Within PET-OMAD-S (machine-learned potential), MoWN2 (space group P3m1) is found to have a V/N of 10 Å3/atom.